Computed values

Calculations on the Ga₃PAs₂ (10-10) surface (P6₃mc) (thickness t = 10.2 Å) with DFT (PBE) (remark: doubtful: it includes the strain energy of another functional's geometry) yield a surface energy per unit area of 0.51 J/m2.
With EAM (force field), we obtain for the B19 TiPt (001) surface (thickness t = 14.5 Å) a surface energy per unit area of 1.60 J/m2.
With DFT-LDA, we obtain for the TiMo₂S₄ (010) surface (C2/m) (thickness t = 6.3 Å) (remark: doubtful: it includes the strain energy of another functional's geometry) a surface energy per unit area of 1.30 J/m2.
With r2SCAN meta-GGA, we obtain for the ScCoSi (010) surface (Pnma) (thickness t = 8.0 Å) (remark: doubtful: it includes the strain energy of another functional's geometry) a surface energy per unit area of 2.28 J/m2.